Q: What does optB88-vdW//r²SCAN+rVV10 give for the reaction [C6H7N]* + MoO2Cl2 → [C6H7N]·MoO2Cl2 at a full inhibitor layer of aniline (bound by aniline → aniline*; 0.9 per nm²) on fluorine-functionalized amorphous Al2O3 at a coverage of 7.2 F/nm² (in-plane cell area 1.11 nm²) (remark: not checked against measurements; one patch of a glass that a learned potential made; the slab has a lower form)?
A: The transition-state energy referenced to the reactants at infinite separation is 0.44 eV, the activation energy Ea referenced to the adsorbed state is 1.42 eV, the adsorbed-product state energy with respect to the isolated reactants is 0.43 eV and the net reaction energy with reactants and products at infinite separation is 1.55 eV.

Task: estimate the optB88-vdW//r²SCAN+rVV10 result for the reaction O-H* + HfCl4 → O-HfCl3* + HCl at a full inhibitor layer of acetic acid (bound by AcOH + OH* → C2H3O2* + H2O; 5.7 per nm²), less one molecule per cell, on (0001) surface of wurtzite CoO bearing 5.7 bridging OH groups per square nanometre, representing cobalt native oxide (in-plane cell area 1.40 nm²) (remark: not checked against measurements; from a constrained structure, not a true saddle; the products lie above the transition state; this method nearly closes the oxide's gap).
Answer: transition-state energy referenced to the reactants at infinite separation -1.25 eV and change in transition-state energy on inhibition, inhibited minus uninhibited, most favourable site on each surface 1.02 eV

Task: estimate the HSE06-D3(BJ)//r²SCAN+rVV10 result for the reaction O-H* + RuO4 → O-RuO3(OH)* at a full inhibitor layer of butanoic acid (bound by nPrCOOH + OH* → C4H7O2* + H2O; 3.4 per nm²), less one molecule per cell, on amorphous SiO2 with 4.1 OH/nm² (in-plane cell area 1.45 nm²) (remark: not checked against measurements; one patch of a glass that a learned potential made; the slab has a lower form).
Answer: transition-state energy referenced to the reactants at infinite separation 0.83 eV, activation energy Ea referenced to the adsorbed state 1.34 eV and change in transition-state energy on inhibition, inhibited minus uninhibited, most favourable site on each surface 0.02 eV

Task: estimate the RPBE//r²SCAN+rVV10 result for the reaction nPrCOOH → C4H7O2* + H* (by C-H scission; nPrCOOH = butanoic acid) on bare W(110) (1.13 nm² cell) (remark: r2SCAN+rVV10 missed its lab check on barriers).
Answer: transition-state energy referenced to the reactants at infinite separation 0.10 eV